Simulation summary

At the rev-vdW-DF2 level, one tungsten atom incorporated on the iridium sublattice of IrAl at 0.3 Å below the Al/Ir-terminated (110) face shows a vertical offset of W above the highest atoms of the clean substrate of -0.13 Å, an off-site displacement of W of 0.13 Å, a nearest W–Ir separation of 2.66 Å, a nearest W–Al separation of 2.69 Å, an AIM atomic charge q_W of -0.08 e and a maximum displacement of the host atoms of 0.35 Å.

At the r²SCAN level, interstitial H in zircon-type ZrSiO4 (net charge +1 e) shows a net atomic charge from Bader analysis for one Si atom 2.5 Å from the center of the defect of 3.18 e, a net atomic charge from Bader analysis for one Zr atom 2.6 Å from the center of the defect of 2.73 e, an O Bader charge (mean of 2 atoms, 2.9 Å from defect centre) of -1.50 e, a net atomic charge from Bader analysis for one Zr atom 2.9 Å from the center of the defect of 2.75 e, a net atomic charge from Bader analysis for one Zr atom 3.0 Å from the center of the defect of 2.75 e and a net atomic charge from Bader analysis for one O atom 3.3 Å from the center of the defect of -1.49 e.

According to r2SCAN ΔSCF on r2SCAN+rVV10 geometries, a Ti atom (in I3Ti; bonded to 3 I, and to 2 Ru and 2 Al of the surface) of reacted TiI4 (split into I3Ti (on Al and Ru) and I (on Al and Ru)) on clean RuAl(110) surface (adsorbed at an areal density of 1.00/nm²) (remark: its lab check passed, but had no case like this; its calibration, in a metal, may not carry over; other products may be lower; less sure for a transition metal in a compound) has a Ti 2p3/2 binding energy (referenced to the Fermi level, calibrated to one measured line) of 454.54 eV.

According to HSE06, an O vacancy with 2 Al in place of Hf and Zr beside it near the interface of orthorhombic Hf0.5Zr0.5O2(100) on amorphous SiO2 (located 0.3 Å inside the orthorhombic Hf0.5Zr0.5O2 layer from interface 1) (remark: one site in one model; this method missed its lab check) has an isotropic HFCC (17O) of the atom with the largest spin population, charge state +1 of -47.1 MHz.